DFT results

hexagonal BaZnGe (space group P-6m2) / HSE (remark: doubtful: it includes the strain energy of another functional's geometry) / formation energy per atom: -0.54 eV/atom
tetragonal Hf2AuAg3 (space group P4mm) / GGA-PBEsol / lowest zone-centre optic mode frequency (negative when imaginary): 71.77 cm⁻¹